Computed values

Hf2ZrSe6 in P-31m, isolated sheet, 2-layer stack
functional: HSE06@PBE
ionization potential: 5.9 eV

chalcopyrite copper aluminium diselenide, neutral interstitial Cu, simulation box of 32 atoms
functional: PBEsol
maximum change in position of a host atom: 0.349 Å

InBP2 in R3m, neutral H interstitial, simulation box of 28 atoms
functional: r2SCAN
maximum change in position of a host atom: 0.761 Å

Al2Ga3As5 in Cm, substitutional Ti on the Al site (site 2 of 2), 1 out of 6
functional: PBE
remark: doubtful
substitutional energy: 0.9 eV

diamond-cubic Ge in Fd-3m, (001) surface, 13.0 Å film, hydrogen-capped
functional: PET-OMat-S (machine-learned potential)
surface energy referenced to the bulk and molecular H2: 0.475 J m-2

Ge5Si9 in R3m
functional: PET-OMat-S (machine-learned potential)
G_Hill: 55.58 GPa
polycrystalline Young's modulus (Hill): 133.6 GPa
stiffness matrix element C11: 156.8 GPa
stiffness matrix element C12: 38.52 GPa
stiffness matrix element C13: 29.02 GPa
stiffness matrix element C33: 165.7 GPa

LaBiGa2O6 in R3, neutral Ga-site vacancy (site 2 of 2), relative to the pure elements, supercell of 30 atoms
functional: PBEsol
remark: doubtful: it includes the strain energy of another functional's geometry
defect formation enthalpy ΔH_f: 7.6 eV

In3AlP2As2 in Pmm2, substitutional Hg on the In site (site 1 of 2), x_Hg = 16.7%
functional: LDA
calculated gap between the highest occupied and lowest unoccupied levels: 0.000 eV
calculated widest band gap in the vicinity of the Fermi level: 0.294 eV

TiTaNbN3 in Pmm2
functional: revPBE
electronic density of states near the Fermi level (within about 0.4 eV): 0.433 states/eV per atom

Bi3SbSe6, neutral Se-site vacancy (site 1 of 6) in a sheet, simulation box of 20 atoms
functional: PBEsol
vertical distance between the top and bottom atoms: 6.904 Å
mean outward relaxation of the nearest neighbours around the defect: -0.073 Å
maximum change in position of a host atom: 0.181 Å

Ge2CO2 in I-4m2, isolated sheet, 1L nanosheet
functional: PBE+D3(BJ)
ionization potential: 7.5 eV

TiO2-II in Pbcn, Ga substituting for Ti, 12.5% Ga
functional: r2SCAN
total spin magnetic moment of the cell: 1 μB
largest single-site spin moment (m_max): 0.235 μB

Ni3PSn2Cl in R3m, neutral Cl vacancy, 28-atom cell, from the pure elements
functional: PET-OMat-S (machine-learned potential)
defect formation enthalpy ΔH_f: 1.3 eV

MgHgS2 in R3m, neutral S-site vacancy (next to 1 Hg and 3 Mg), simulation box of 28 atoms
functional: PBE
calculated widest band gap in the vicinity of the Fermi level: 1.111 eV
calculated gap between the highest occupied and lowest unoccupied levels: 1.111 eV

BaSrZrTiO6 in F-43m
functional: PW91
remark: doubtful: it includes the strain energy of another functional's geometry
excess enthalpy over a mechanical mixture of Fm-3m Ba2ZrTiO6 and Fm-3m Sr2ZrTiO6: 3.662 meV/atom

HfZr3O8 in Pmm2, neutral O-site vacancy (site 2 of 6), relative to the pure elements, supercell of 24 atoms
functional: SevenNet-0 (machine-learned potential)
defect formation enthalpy ΔH_f: 6.0 eV